Simulation summary

compound & system & functional & remark & NQCC C_Q for ¹⁷O [MHz] \\
\hline
amorphous phase of InGaZnO₄ (270 K/ps quench) & O atom (bonded to 2 In and 1 Zn at 1.86 to 2.08 Å), pristine structure from quench run 2 & r2SCAN with semicore states & such values missed their lab check; a learned potential made the glass & 4.66 \\